When Sr3HfAl2O9 (P-3m1) is calculated with r2SCAN meta-GGA, the density of states within about 0.4 eV of the Fermi level is 0.566 states/eV per atom.